Computed values

PbCa2CuSi2O8 [P-3m1]; r²SCAN; density 5.227 g cm⁻³; average nearest-neighbor distance 1.808 Å; lattice parameter a 5.401 Å; unit-cell parameter c 6.727 Å; mean distance between the lead site and the 6 closest atoms 2.674 Å
cubic Ba4N2S [No. 227]; PET-OMAD-S (machine-learned potential); V/N 31 Å³/atom
Sc4AsSe4 [C2/m], on the lattice of Sc4AsTe4; r²SCAN; theoretical bandgap 0.0 eV
tetragonal Ba2FePbS6 [No. 123]; HSE06; largest single-site spin moment (m_max) 3.550 Bohr magnetons
rhombohedral Zr2AuAl3 [No. 166]; SOGGA11; reflectance (589 nm) 52.47 %; refractive index at 589 nm 3.324; Im(ñ) at 589 nm 3.046; refractive index at 193 nm 1.179; Im(ñ) at 193 nm 2.506
tetragonal BeCdSnSiP4 [No. 82]; HSE06; V/N 21 Å³/atom
trigonal SrRhO6Cl [No. 149]; HSE06 (remark: doubtful: two programs disagree under PBEsol); density 4.833 g cm⁻³; average nearest-neighbor distance 1.802 Å; lattice parameter a 4.905 Å; mean distance between the chlorine site and the 6 closest atoms 1.677 Å
monoclinic Sr2BiSbO4BrCl [No. 6], at 4 GPa; r²SCAN; directionally averaged hole effective mass (harmonic mean) 1.321 mₑ
rhombohedral MgLa2ZrO6 [No. 148], under biaxial strain of +0.5% in the (0001) plane; r²SCAN+rVV10; directionally averaged hole effective mass (harmonic mean) 1.131 mₑ; strain energy 0.615 meV per atom; average in-plane normal stress (+ tensile, − compressive) 1.821 GPa
trigonal LaPtSbO6 [No. 162]; r²SCAN+rVV10 (remark: doubtful: it includes the strain energy of another functional's geometry); E_f -2.0 eV atom⁻¹
BiSbTe3, sheet; MS2; m_e* 0.10 mₑ
rhombohedral CrCoF6 [No. 148]; r²SCAN (remark: doubtful: the run may have ended in a false, metastable or unconverged electronic or spin state); theoretical bandgap 0.0 eV